r2SCAN+rVV10 gives the ligand transfer F* + HBr → Br* + HF, which hands Br to a top Si atom (originally bonded to 3 O and 1 F) on α-cristobalite SiO₂(101) with 4.9 F atoms per nm² (1.63 nm² cell) (remark: not checked against measurements) a ΔE_ads before reaction (negative if bound) of -0.23 eV, an energy change of reaction, separated reactants to products after desorption of 0.61 eV, an energy of reaction from the isolated reactants to the adsorbed products, without desorption of 0.38 eV and a ΔE_des of the gaseous product of 0.23 eV.